First-principles data

SrHOCl (#186) by r2SCAN -> mean electron mass 0.42 m_e
CH$_{4}$N$_{2}$O (#113), at 3 GPa by r2SCAN+D3(BJ) -> hole mass (harmonic mean over directions) 4.347 m_e
PtNb$_{2}$Hf$_{3}$ (#65) by PBEsol -> energy of formation -0.33 eV/atom
GaAl$_{2}$ScN$_{4}$ (#65) by PBEsol -> mean electron mass 0.52 m_e
TiPtTe4 (P2/m), at 0.5 GPa by r2SCAN+D3(BJ) -> volume 26.5 Å³/atom
BiSnTe$_{3}$ (#148) by HSE06+D3(BJ) -> theoretical smallest direct gap 0.432 eV
Pt$_{4}$Mg$_{2}$B (#65), at 9 GPa by r2SCAN -> volume 14.2 Å³/atom
ScAgS$_{2}$ (#156) by HSE06 -> bulk modulus 71 GPa
CdMn$_{3}$O$_{4}$ (#47), in the Mg$_{3}$CdO$_{4}$ lattice by HSE06 -> largest spin moment on one atom 4.574 μB
InBPAs (#31) by MACE-MPA-0 (machine-learned potential) -> shear modulus (Hill average) 28.10 GPa, Young's modulus (Hill average) 73.61 GPa, Poisson's ratio (Hill average) 0.310, Vickers hardness (empirical estimate) 4.243 GPa, longitudinal speed of sound in a polycrystal 4.560 km/s, transverse speed of sound in a polycrystal 2.394 km/s
MgMoO$_{4}$ (magnesium molybdate) (#88) by r2SCAN -> energy of formation -2.47 eV/atom; vs lab value: MgMoO4 (C2/m): formation enthalpy = -329.9 kcal/mol (298 K)
CrCu$_{2}$Cs$_{2}$Te$_{4}$ (#12) by PET-OMat-S (machine-learned potential) -> shear modulus (Hill average) 13.51 GPa, Young's modulus (Hill average) 34.63 GPa, Poisson's ratio (Hill average) 0.282, longitudinal speed of sound in a polycrystal 2.787 km/s, transverse speed of sound in a polycrystal 1.535 km/s, elastic Debye temperature 162.6 K
SnBi$_{2}$PtO$_{6}$ (#146) by MGGAC -> density of states within about 0.2 eV of the Fermi level 0.485 states/eV per atom
ZnSc$_{2}$GdN (#123), at 7.5 GPa by PBEsol -> net moment 1.48 μB/atom
C$_{6}$GeSi$_{5}$ (#156) by SOGGA -> volume 10.8 Å³/atom
P$_{2}$OS$_{2}$ (#12) by HSE06+D3 (remark: doubtful) -> hole mass (harmonic mean over directions) 1.065 m_e